Simulation summary

We ran r²SCAN+rVV10 shifted to the HSE06 gap on monoclinic HgPuO8Te2 in C2/m and found that its E_onset (direct absorption, α = 1/μm) is 3.15 eV, its calculated absorption onset relative to the band gap is 0.25 eV, its E_onset (direct absorption, α = 10/μm) is 4.21 eV, its direct absorption coefficient at 589 nm is 0.00 per μm and its limiting efficiency of a 0.5-micrometre-thick solar cell based on the direct absorption spectrum is 2.0 %.

We ran r²SCAN+U shifted to the HSE06 gap on monoclinic Li2CoS2O8 and found that its E_onset (direct absorption, α = 1/μm) is 5.42 eV, its calculated absorption onset relative to the band gap is 0.43 eV, its E_onset (direct absorption, α = 10/μm) is 6.75 eV, its direct absorption coefficient at 589 nm is 0.00 per μm and its limiting efficiency of a 0.5-micrometre-thick solar cell based on the direct absorption spectrum is 0.0 %.

We ran r²SCAN+U shifted to the HSE06 gap on trigonal URbCsCl6 in P-31c and found that its E_onset (direct absorption, α = 1/μm) is 4.74 eV, its calculated absorption onset relative to the band gap is 1.43 eV, its E_onset (direct absorption, α = 10/μm) is 5.83 eV, its direct absorption coefficient at 589 nm is 0.00 per μm and its limiting efficiency of a 0.5-micrometre-thick solar cell based on the direct absorption spectrum is 0.2 %.

We ran r²SCAN+rVV10 shifted to the HSE06 gap on C6H20BGaO in P-1 and found that its E_onset (direct absorption, α = 1/μm) is 7.11 eV, its calculated absorption onset relative to the band gap is 0.05 eV, its E_onset (direct absorption, α = 10/μm) is 7.45 eV, its direct absorption coefficient at 589 nm is 0.00 per μm and its limiting efficiency of a 0.5-micrometre-thick solar cell based on the direct absorption spectrum is 0.0 %.

We ran r²SCAN shifted to the HSE06 gap on BiBO3 in R3m and found that its E_onset (direct absorption, α = 1/μm) is 4.94 eV, its calculated absorption onset relative to the band gap is 0.47 eV, its E_onset (direct absorption, α = 10/μm) is 5.07 eV, its direct absorption coefficient at 589 nm is 0.00 per μm and its limiting efficiency of a 0.5-micrometre-thick solar cell based on the direct absorption spectrum is 0.0 %.

When monoclinic LuRb2Si4O10F in P21/m is calculated with r²SCAN shifted to the HSE06 gap, the E_onset (direct absorption, α = 1/μm) is 7.06 eV, the calculated absorption onset relative to the band gap is 0.36 eV, the E_onset (direct absorption, α = 10/μm) is 8.91 eV, the direct absorption coefficient at 589 nm is 0.00 per μm and the limiting efficiency of a 0.5-micrometre-thick solar cell based on the direct absorption spectrum is 0.0 %.

We ran r²SCAN shifted to the HSE06 gap on hexagonal CaO in P63/mmc and found that its E_onset (direct absorption, α = 1/μm) is 4.82 eV, its calculated absorption onset relative to the band gap is 0.24 eV, its E_onset (direct absorption, α = 10/μm) is 5.90 eV, its direct absorption coefficient at 589 nm is 0.00 per μm and its limiting efficiency of a 0.5-micrometre-thick solar cell based on the direct absorption spectrum is 0.0 %.

We ran r²SCAN+rVV10 shifted to the HSE06 gap on KTbGeS4 in P21 (remark: 4f levels left out) and found that its E_onset (direct absorption, α = 1/μm) is 3.67 eV, its calculated absorption onset relative to the band gap is 0.25 eV, its E_onset (direct absorption, α = 10/μm) is 4.23 eV, its direct absorption coefficient at 589 nm is 0.00 per μm and its limiting efficiency of a 0.5-micrometre-thick solar cell based on the direct absorption spectrum is 0.7 %.

When trigonal Bi3SeCl7 in P3m1 is calculated with r²SCAN+rVV10 shifted to the HSE06 gap, the E_onset (direct absorption, α = 1/μm) is 3.55 eV, the calculated absorption onset relative to the band gap is 0.33 eV, the E_onset (direct absorption, α = 10/μm) is 3.80 eV, the direct absorption coefficient at 589 nm is 0.00 per μm and the limiting efficiency of a 0.5-micrometre-thick solar cell based on the direct absorption spectrum is 0.9 %.

We ran r²SCAN+U shifted to the HSE06 gap on monoclinic V2HfF8 in C2/m and found that its E_onset (direct absorption, α = 1/μm) is 4.14 eV, its calculated absorption onset relative to the band gap is 0.45 eV, its E_onset (direct absorption, α = 10/μm) is 4.24 eV, its direct absorption coefficient at 589 nm is 0.00 per μm and its limiting efficiency of a 0.5-micrometre-thick solar cell based on the direct absorption spectrum is 0.0 %.

We ran r²SCAN shifted to the HSE06 gap on rhombohedral Be2BO3Cl in R-3c and found that its E_onset (direct absorption, α = 1/μm) is 7.52 eV, its calculated absorption onset relative to the band gap is 0.11 eV, its E_onset (direct absorption, α = 10/μm) is 8.39 eV, its direct absorption coefficient at 589 nm is 0.00 per μm and its limiting efficiency of a 0.5-micrometre-thick solar cell based on the direct absorption spectrum is 0.0 %.

When orthorhombic La5Ge3N9 in Aea2 is calculated with r²SCAN shifted to the HSE06 gap, the E_onset (direct absorption, α = 1/μm) is 3.41 eV, the calculated absorption onset relative to the band gap is 0.28 eV, the E_onset (direct absorption, α = 10/μm) is 3.82 eV, the direct absorption coefficient at 589 nm is 0.00 per μm and the limiting efficiency of a 0.5-micrometre-thick solar cell based on the direct absorption spectrum is 1.7 %.

We ran r²SCAN+rVV10 shifted to the HSE06 gap on C6H2Cl3I in P21/c and found that its E_onset (direct absorption, α = 1/μm) is 4.30 eV, its calculated absorption onset relative to the band gap is 0.03 eV, its E_onset (direct absorption, α = 10/μm) is 4.39 eV, its direct absorption coefficient at 589 nm is 0.00 per μm and its limiting efficiency of a 0.5-micrometre-thick solar cell based on the direct absorption spectrum is 0.0 %.

We ran r²SCAN+rVV10 shifted to the HSE06 gap on monoclinic C12H16CdK2N12O16 in C2/m and found that its E_onset (direct absorption, α = 1/μm) is 6.39 eV, its calculated absorption onset relative to the band gap is 0.14 eV, its E_onset (direct absorption, α = 10/μm) is 6.48 eV, its direct absorption coefficient at 589 nm is 0.00 per μm and its limiting efficiency of a 0.5-micrometre-thick solar cell based on the direct absorption spectrum is 0.0 %.

When K6I5Br in C2/m is calculated with r²SCAN shifted to the HSE06 gap+SOC, the E_onset (direct absorption, α = 1/μm) is 4.77 eV, the calculated absorption onset relative to the band gap is 0.06 eV, the E_onset (direct absorption, α = 10/μm) is 5.84 eV, the direct absorption coefficient at 589 nm is 0.00 per μm and the limiting efficiency of a 0.5-micrometre-thick solar cell based on the direct absorption spectrum is 0.0 %.

We ran r²SCAN+rVV10 shifted to the HSE06 gap on monoclinic C14H18Cl2N2 in C2 and found that its E_onset (direct absorption, α = 1/μm) is 5.03 eV, its calculated absorption onset relative to the band gap is 0.23 eV, its E_onset (direct absorption, α = 10/μm) is 5.05 eV, its direct absorption coefficient at 589 nm is 0.00 per μm and its limiting efficiency of a 0.5-micrometre-thick solar cell based on the direct absorption spectrum is 0.0 %.

We ran r²SCAN+rVV10 shifted to the HSE06 gap on monoclinic Cd3Ag2Cl8 in C2/m and found that its E_onset (direct absorption, α = 1/μm) is 4.14 eV, its calculated absorption onset relative to the band gap is 0.27 eV, its E_onset (direct absorption, α = 10/μm) is 5.31 eV, its direct absorption coefficient at 589 nm is 0.00 per μm and its limiting efficiency of a 0.5-micrometre-thick solar cell based on the direct absorption spectrum is 0.0 %.

We ran r²SCAN shifted to the HSE06 gap on triclinic PbAg2P2O7 in P-1 and found that its E_onset (direct absorption, α = 1/μm) is 4.46 eV, its calculated absorption onset relative to the band gap is 0.47 eV, its E_onset (direct absorption, α = 10/μm) is 5.87 eV, its direct absorption coefficient at 589 nm is 0.00 per μm and its limiting efficiency of a 0.5-micrometre-thick solar cell based on the direct absorption spectrum is 0.0 %.

We ran r²SCAN+rVV10 shifted to the HSE06 gap on trigonal KCs3Po2O6 in P-3m1 and found that its E_onset (direct absorption, α = 1/μm) is 4.49 eV, its calculated absorption onset relative to the band gap is 0.18 eV, its E_onset (direct absorption, α = 10/μm) is 4.59 eV, its direct absorption coefficient at 589 nm is 0.00 per μm and its limiting efficiency of a 0.5-micrometre-thick solar cell based on the direct absorption spectrum is 0.0 %.

We ran r²SCAN+rVV10 shifted to the HSE06 gap on Rb3LaSm2S6 in C2/m (remark: 4f levels left out) and found that its E_onset (direct absorption, α = 1/μm) is 3.65 eV, its calculated absorption onset relative to the band gap is 0.40 eV, its E_onset (direct absorption, α = 10/μm) is 3.77 eV, its direct absorption coefficient at 589 nm is 0.00 per μm and its limiting efficiency of a 0.5-micrometre-thick solar cell based on the direct absorption spectrum is 0.7 %.

When triclinic MgH2F14As2 in P-1 is calculated with r²SCAN+rVV10 shifted to the HSE06 gap, the E_onset (direct absorption, α = 1/μm) is 8.12 eV, the calculated absorption onset relative to the band gap is 0.16 eV, the E_onset (direct absorption, α = 10/μm) is 8.76 eV, the direct absorption coefficient at 589 nm is 0.00 per μm and the limiting efficiency of a 0.5-micrometre-thick solar cell based on the direct absorption spectrum is 0.0 %.

We ran r²SCAN+U+rVV10 shifted to the HSE06 gap on hexagonal Mo2Rb3Br9 in P63/mmc and found that its E_onset (direct absorption, α = 1/μm) is 3.56 eV, its calculated absorption onset relative to the band gap is 0.31 eV, its E_onset (direct absorption, α = 10/μm) is 4.20 eV, its direct absorption coefficient at 589 nm is 0.00 per μm and its limiting efficiency of a 0.5-micrometre-thick solar cell based on the direct absorption spectrum is 1.1 %.

We ran r²SCAN shifted to the HSE06 gap on Gd2Pd2O5 in P42/m and found that its E_onset (direct absorption, α = 1/μm) is 3.20 eV, its calculated absorption onset relative to the band gap is 0.25 eV, its E_onset (direct absorption, α = 10/μm) is 3.53 eV, its direct absorption coefficient at 589 nm is 0.00 per μm and its limiting efficiency of a 0.5-micrometre-thick solar cell based on the direct absorption spectrum is 2.6 %.

We ran r²SCAN shifted to the HSE06 gap on rhombohedral U3PtTl2O12 in R-3m and found that its E_onset (direct absorption, α = 1/μm) is 3.51 eV, its calculated absorption onset relative to the band gap is 0.53 eV, its E_onset (direct absorption, α = 10/μm) is 3.69 eV, its direct absorption coefficient at 589 nm is 0.00 per μm and its limiting efficiency of a 0.5-micrometre-thick solar cell based on the direct absorption spectrum is 1.7 %.